| Formula | Space group | System | Functional | Remark | Average volume per atom [Å³ per atom] |
|---|---|---|---|---|---|
| trigonal AlBN2 | No. 156 | at 8 gigapascals | PET-OMat-S+D3(BJ) (machine-learned potential) | - | 8.0 |
| monoclinic ZnSnO2 | No. 6 | at 6 gigapascals | PBE+D3(BJ) | - | 13.6 |
| cubic Fe4ScGd | No. 216 | - | DFT-PBEsol | not the ground state | 14.2 |
| orthorhombic HfTaTi2Si4 | No. 47 | +2% biaxial strain parallel to (001) | DFT-PBEsol | - | 15.5 |